Calculated properties

crystal & symmetry & theory & formation energy [eV per atom] \\
\hline
Nb8Ba5O18 & P4/mmm, tetragonal & r2SCAN & -2.95 \\
Ni2BaGe & P63/mmc, hexagonal & r2SCAN & -0.37 \\